Formula	Space group	System	Functional	Remark	Result
HfZrO4	P-1	Re on Hf's site, an ordered alloy	hybrid DFT (HSE06)	-	zero-phonon line (ZPL) for hole capture at q = 0 2.97 eV; structural relaxation energy after a defect of charge 0 captures a hole 1.40 eV; average vibrational quantum for hole capture by a center of charge 0 57 meV; S (Huang–Rhys, lower bound) for h⁺ capture at q = 0 24.6; classical energy barrier for hole capture by multiphonon emission at charge 0 0.44 eV; emission peak energy for radiative hole capture in charge state 0 1.57 eV
H-terminated InN(0001̄)	-	reaction Ga(C2H5)3(g) + H* → Ga(C2H5)2* + C2H6(g) (exchange with a surface group; the molecule's C atom bonds to the surface group's H atom, and the rest of the molecule stays on the surface) at a surface N atom, three-quarters of the surface atoms H-terminated, A = 1.30 nm² per cell	rev-vdW-DF2//r2SCAN+rVV10	not checked against measurements	Ea from the adsorbed state 1.29 eV; apparent activation energy (TS relative to the separated reactants) -0.35 eV; Eb,rev referenced to the adsorbed products 0.75 eV